formula, symmetry, system, theory, remark, E_form [eV]
NbW₃S₇Se, P3m1, "neutral tungsten vacancy defect (Vac_W) (site 1 of 3), 36-atom supercell, referenced to the pure elements", PET-MAD-S 1.6 (machine-learned potential), doubtful: it includes the strain energy of another functional's geometry, 4.69
Ca₄PAsBr₂, P2/m, "neutral helium interstitial (Heᵢ), 32-atom supercell, referenced to the pure elements", DFT-HSE06, doubtful: it includes the strain energy of another functional's geometry, 0.64
Y4AsP2, P21/m, "neutral P vacancy, 28-atom cell, from the pure elements", DFT-r2SCAN, -, 4.27
GeSi5, P2, "neutral Ge vacancy, 48-atom cell, Ge-rich", DFT-r2SCAN, -, 3.95
MnPd₆Bi, P4/mmm, "neutral bismuth vacancy defect (Vac_Bi), 32-atom supercell, referenced to the pure elements", DFT-r2SCAN, -, 2.42
YbNi₂Si₂, I4/mmm, "neutral silicon vacancy defect (Vac_Si), 25-atom supercell, referenced to the pure elements", DFT-PBEsol, -, 3.03
ZrNi₅Al₄, P4/mmm, "neutral nickel vacancy defect (Vac_Ni) (site 2 of 3), 40-atom supercell, referenced to the pure elements", DFT-r2SCAN, -, 1.64
Ti₆GaSn₂, P31m, "neutral tin-on-titanium antisite (Sn_Ti) (11-fold site), 27-atom supercell, referenced to the pure elements", SCAN+rVV10, doubtful: it includes the strain energy of another functional's geometry, 1.55
CaAu₆Zn₆, P6/mmm, "neutral hydrogen interstitial (Hᵢ), 39-atom supercell, referenced to the pure elements", DFT-PBEsol, -, 0.52
TaMo4Si3, C2/c, "neutral Si vacancy (next to 8 Mo and 2 Ta), 32-atom cell, from the pure elements", DFT-HSE06, doubtful: it includes the strain energy of another functional's geometry, 3.36
HfNiGe, F-43m, "neutral Ge vacancy, 24-atom cell, from the pure elements", SCAN+rVV10, doubtful: it includes the strain energy of another functional's geometry, 4.95
inverse Heusler Mn2CoGe, F-43m, "neutral Mn-on-Ge antisite, 32-atom cell, from the pure elements", PET-OMat-S (machine-learned potential), -, 0.84
Sr2Zn4AlGe3, P-4m2, "neutral Ge vacancy (4-fold site), 30-atom cell, from the pure elements", DFT-r2SCAN, -, 1.23
Zr₃Ti₃Ge₂Si, P31m, "neutral titanium vacancy defect (Vac_Ti), 27-atom supercell, referenced to the pure elements", DFT (LDA), doubtful: it includes the strain energy of another functional's geometry, 3.36
Pd₆AuSn₁₂, R3̄, "neutral gold interstitial (Auᵢ), 38-atom supercell, referenced to the pure elements", r2SCAN+rVV10, doubtful: it includes the strain energy of another functional's geometry, -1.49
Ru₂Co₃NiAl₆, Pmmm, "neutral nickel-on-ruthenium antisite (Ni_Ru), 24-atom supercell, referenced to the pure elements", DFT-PBEsol, -, -0.02